Calculated properties

| compound | symmetry | case | functional | remark | result |
|---|---|---|---|---|---|
| hexagonal gallium mononitride | - | iron–beryllium defect pair (Fe_Ga–Be_i), charge +2, Cs symmetry, local vibrational mode: the 2nd highest of 5 | RPBE at r2SCAN's lattice | - | mode frequency (harmonic) 819 1/cm |
| α-cristobalite SiO2(101) with 4.9 single silanols per nm² | - | band of the Hf-O stretch of OH bonded to Hf (mixed with the bend of OH bonded to Hf; the 3rd highest in wavenumber of 3 such; 2 modes per cell) at the reacting site before the step Hf-O-H* + GaMe3 → Hf-O-GaMe2* + CH4 (earlier: HfCl4 binds at O-H and loses Cl as HCl, then H2O replaces the grafted group's Cl with OH, releasing HCl (three times)), 1.6 nm² cell | rev-vdW-DF2 | such values missed their lab check in r2SCAN+rVV10 | intensity-weighted mean harmonic frequency 531 1/cm |
| diamond(111) with one C–H bond at each surface C atom | - | band of the torsion of CH3 bonded to N (the higher in wavenumber of 2 such; 3 modes per cell) at the reacting site after the step C-H* + Hf(NMe2)4 → C-Hf(NMe2)3* + HNMe2, 0.9 nm² cell | rev-vdW-DF2 | the product may have lower forms | intensity-weighted mean harmonic frequency 359 1/cm |
| otherwise H-covered Si(111) | - | band of the scissor of SiH2 bonded to two Si (one mode per cell) at the reacting site after the step Si2H6(g) → Si2H5* + H* (at two neighbouring top atoms (bare Si and bare Si)), 1.2 nm² cell | r2SCAN+rVV10 | the product may have lower forms | harmonic normal-mode frequency 911 1/cm; harmonic frequency with H replaced by D 662 1/cm |
| pristine Ru(0001) slab | - | band of the C-O stretch of CO bonded to Ni and Ru (2 modes per cell) at the reacting site after the step Ni(CO)4 → Ni(CO)3* + CO*, 1.0 nm² cell | r2SCAN+rVV10 | such values missed their lab check in r2SCAN+rVV10; the product may have lower forms | intensity-weighted mean harmonic frequency 1915 1/cm |
| hydroxylated α-Al2O3(0001), with 15.3 bridging OH per nm² | - | band of the bend of OH bonded to two Al (mixed with the Mo-F stretch of F bonded to Mo; the 4th highest in wavenumber of 4 such; one mode per cell) at the reacting site before the step O-H* + O-MoF5* → (O)2MoF4* + HF (earlier: MoF6 binds at O-H and loses F as HF), 1.4 nm² cell | r2SCAN+rVV10 | such values missed their lab check in r2SCAN+rVV10; less sure, as it couples to atoms that were held | harmonic normal-mode frequency 717 1/cm |
| amorphous InGaZnO4 with 6.9 OH/nm² | - | band of the O-H stretch of hydrogen-bonded OH bonded to Si (one mode per cell) at the reacting site after the step O-SiH2(NEt2)* + H2O → O-SiH2(OH)* + HNEt2 (earlier: SiH2(NEt2)2 binds at O-H and loses NEt2 as HNEt2), 1.2 nm² cell | PBEsol | such values missed their lab check in r2SCAN+rVV10; one small patch, and a learned potential made the glass; the product may have lower forms | harmonic normal-mode frequency 2708 1/cm |
| bare AlN(10-10) | - | gain peak (mostly the umbrella of CH3 bonded to N) in the infrared difference spectrum (after less before, reacting groups only, field normal to the surface, 20 cm-1 line width) of the step Hf(NMe2)4 → Hf(NMe2)3* + NMe2*, 0.9 nm² cell | r2SCAN+rVV10 | the product may have lower forms | harmonic normal-mode frequency 1453 1/cm |
| bare Rh(111) | - | band of the rock of CH3 bonded to Al (mixed with the Al-C stretch of CH3 bonded to Al; 2 modes per cell) at the reacting site before the step Cl* + AlMe2* → AlMe2Cl (earlier: AlMe2Cl monomer dissociates at its bond to Cl), 1.0 nm² cell | rev-vdW-DF2 | such values missed their lab check in r2SCAN+rVV10 | intensity-weighted mean harmonic frequency 639 1/cm |
| β-Si3N4(0001) with 6.0 NH2 and 6.0 NH per nm² | - | band of the wag of NH2 bonded to Hf and Si (mixed with the twist of NH2 bonded to Hf and Si; the highest in wavenumber of 3 such; one mode per cell) at the reacting site before the step N-H* + N-HfCl3* → (N)2HfCl2* + HCl (earlier: HfCl4 binds at N-H and loses Cl as HCl), 1.5 nm² cell | PBEsol | such values missed their lab check in r2SCAN+rVV10 | harmonic normal-mode frequency 899 1/cm |
| pristine Ir(111) slab | - | band of the symmetric Ir-O stretch of O bonded to three Ir (one mode per cell) at the reacting site after the step RuO4 → RuO3* + O*, 1.0 nm² cell | PBEsol | such values missed their lab check in r2SCAN+rVV10; the product may have lower forms | harmonic normal-mode frequency 533 1/cm |
| o-hafnium dioxide | Pca21 | carbon–silicon defect pair (CO–SiHf), charge +1, at a 4-fold site of O, C1 symmetry, local vibrational mode: the 3rd highest of 4 | r2SCAN | its lab check passed, but had no case like this | mode frequency (harmonic) 843 1/cm; vibrational frequency in the harmonic approximation with the defect's C labelled as ¹³C rather than ¹²C 841 1/cm; harmonic frequency with the defect's ²⁸Si replaced by ³⁰Si 838 1/cm; ω_harm (¹⁶O→¹⁸O, one O at 1.66 Å from defect Si) 835 1/cm |
| cubic gallium monoarsenide | - | boron–oxygen defect pair (BGa–OAs), charge -1, Cs symmetry, local vibrational mode: the 3rd highest of 4 | HSE06 at r2SCAN's lattice | - | harmonic frequency calculated in the 64-atom host supercell with one k-point 462 1/cm |
| diamond-cubic germanium | - | boron–nitrogen defect pair (BGe–NGe), at the measured lattice, charge 0, C3v symmetry, local vibrational mode: the highest of 3, 2-fold degenerate | HSE06 | - | harmonic frequency calculated in the 64-atom host supercell with one k-point 637 1/cm |
| cubic Y2O3 | Ia-3 | Al on Y's site, charge -1, C1 but nearly C2 symmetry, local vibrational mode: the only one found about its light atoms, mostly of atoms other than the defect's Al | RPBE at r2SCAN's lattice | its lab check passed, but had no case like this; may lie within the host's longitudinal optical band | mode frequency (harmonic) 622 1/cm |
| magnesium monoxide (MgO) | Fm-3m | boron–sodium defect pair (BMg–NaMg), charge -1, Cs symmetry, local vibrational mode: the highest of 3 | PBEsol at r2SCAN's lattice | its lab check passed, but had no case like this | mode frequency (harmonic) 833 1/cm |